1. rock-salt MgO, B–Sc complex (B_Mg–Sc_Mg), charge +2, atom: O with 1 B at 1.41 Å and 4 Mg at 2.18 to 2.25 Å, 1.4 Å from the defect: r2SCAN ground-state q_Bader(O) -1.66 e, O Bader charge variation ΔQ with respect to the perfect lattice 0.01 e
2. beta-Ga2O3, Au substituting for Ga, q = -2, 6-fold coordinated Ga site, host Ga–O bond lengths 1.94–2.07 Å: r2SCAN Bader charge on a single O atom at 2.2 Å from the defect centre, the lower of 2 distinct values there -1.26 e, average Bader charge of 2 O atoms 2.2 Å from the defect center (higher-valued of 2 types at that distance) -1.17 e, O Bader charge (one atom, 2.4 Å from the defect center) -1.28 e, avg. Bader charge (2 O sites, 2.6 Å from defect center) -1.29 e, avg. Bader charge (3 Ga sites, 3.0 Å from defect center) 1.88 e, avg. Bader charge (2 Ga sites, 3.2 Å from defect center) 2.00 e
3. Ti3AlC(001)/amorphous HfO2/Ti3AlC(001), added O atom (bonded to 1 Al at 1.82 Å and 2 Hf at 2.00 to 2.13 Å; 1.8 Å into the amorphous HfO2 from the electrode's outer plane) at interstitial O (1.8 Å into the amorphous HfO2 from the electrode's outer plane) in a stack: r2SCAN (remark: one small model of the interface; the stack's own moments are left out) Bader partial charge q of oxygen (ground state) -1.53 e, increase in electron population on the core-hole atom from states within about 1 eV of the Fermi energy 0.00
4. monoclinic HfO2, Te substituting for O, charge +2, on the O site with 3 Hf at 2.04 to 2.14 Å, atom: O with 3 Hf at 2.09 to 2.26 Å and 1 Te at 2.21 Å, 2.2 Å from the defect: r2SCAN ground-state q_Bader(O) -1.26 e, O Bader charge variation ΔQ with respect to the perfect lattice 0.03 e
5. clean (0001) face of Al2O3 in the alpha phase, surface O atom (bonded to 3 Al, and to S of the adsorbate; 0.1 Å below the adsorbate-free surface's top heavy atom) beside reacted SF4 (split into F3S (on O) and F (on Al)), θ = 0.73 nm⁻²: r²SCAN on r²SCAN+rVV10 geometries (remark: other products may be lower) ground-state partial charge on O from Bader analysis -1.49 e, final-state partial charge on O from Bader analysis, including the charge of the core hole -0.90 e
6. α-cristobalite SiO2(101) with 4.9 single silanols per nm², O atom (in Cl2HOV; bonded to H and V; accepting an H bond from O) of the adsorbed product of the step O-VCl3* + H2O + H2O → O-VCl2(OH)* + HCl + H2O (earlier: VCl4 binds at O-H and loses Cl as HCl), coverage 0.61 per nm²: r²SCAN on r²SCAN+rVV10 geometries (remark: the product may have lower forms) ground-state partial charge on O from Bader analysis -1.16 e, final-state partial charge on O from Bader analysis, including the charge of the core hole -0.75 e, change in adsorbate Bader electron population from the ground state to the core-hole state (overestimates electron transfer) 0.22
7. a-SiO2 between two W(110) contacts (1.8 extra O/nm²), O atom (bonded to 1 Si at 1.66 Å and 3 W at 2.12 to 2.34 Å; 2.8 Å from the defect's centre; 1.5 Å outside the electrode's outer plane) at interstitial O (1.2 Å outside the electrode's outer plane) in a stack: r2SCAN (remark: one small model of the interface; the stack has a lower, rebuilt form) Bader partial charge q of oxygen (ground state) -1.48 e
8. cubic Y2O3 (space group Ia-3), F on O's site next to Zr on Y's site, charge -2, on the Y site with 6 O at 2.25 to 2.33 Å: r2SCAN (remark: the ground state's spin is unsure) O Bader charge (one atom, 3.3 Å from the defect center) -1.45 e, O Bader charge (one atom, 3.5 Å from the defect center) -1.45 e, O Bader charge (one atom, 3.6 Å from the defect center) -1.47 e, avg. Bader charge (2 O sites, 3.7 Å from defect center) -1.46 e, Y Bader charge (one atom, 3.9 Å from the defect center) 2.23 e, Y Bader charge (one atom, 4.0 Å from the defect center) 2.19 e